Calculated properties

Calculations on the (100) IrCuAl4 surface (No. 97) (6.0 Å thick film) with r2SCAN (remark: doubtful) yield a DOS within ~0.2 eV of E_F of 0.318 states/eV per atom.

Calculations on Li4Bi2NbSbO12 (No. 44) with r2SCAN (remark: doubtful: it includes the strain energy of another functional's geometry) yield a ΔE_f of -1.56 eV/atom.

Calculations on a neutral Ta vacancy (V_Ta) in Ba2AlTaO6 (barium aluminum tantalate) (No. 123) (supercell of 40 atoms) with LDA yield a computed largest E_g near the Fermi energy of 2.696 eV and a computed gap between the highest occupied and lowest unoccupied levels of 0.000 eV.

With revPBE, we obtain for the (100) eta2-AlCu surface (10.9 Å thick film) a DOS within ~0.2 eV of E_F of 0.318 states/eV per atom.

Calculations on PdSi (palladium monosilicide) (No. 198) with revPBE (remark: doubtful: the average over energy may be far from the value at the Fermi level itself, and can even change the other way) yield a DOS within ~0.4 eV of E_F of 0.385 states/eV per atom.

With PBE, we obtain for a neutral O interstitial (O_i) in Hf2Mo2C3 (No. 160) (supercell of 28 atoms) a DOS within ~0.4 eV of E_F of 0.397 states/eV per atom.

With rev-vdW-DF2, we obtain for N substituting for O in cubic BaZrO3 (Pm-3m) (16.7% N) a total spin moment per cell of 1 μB and a maximum local spin moment of 0.518 μB.

Calculations on the (11-20) EuGe2-type calcium disilicide surface (No. 164) (9.7 Å thick film) with LDA (remark: doubtful: it includes the strain energy of another functional's geometry) yield a γ_surf of 1.08 J/m2.